Ti-W-Ir compound TiW2Ir9 (No. 123) by r²SCAN -> mean Bader charge (Ti) 1.65 e, mean Bader charge (W) 1.37 e, mean Bader charge (Ir) -0.49 e